DFT results

compound, symmetry, experiment, theory, result
tetragonal ZrNaRb2F6, I4/mmm, -, r²SCAN, theoretical energy gap 0.6 eV
hexagonal CuYSi, P63/mmc, -, r²SCAN, shear modulus 61 GPa; tensile modulus 153 GPa
tetragonal Tl5Se2I, I4/mcm, "formation enthalpy = -345.3 kJ/mol (298 K, EMF)", r2SCAN+rVV10, E_f -0.5 eV atom⁻¹
monoclinic FeNi3Cs4O8, Cm, -, r2SCAN+U, average volume per atom 19 Å^3/atom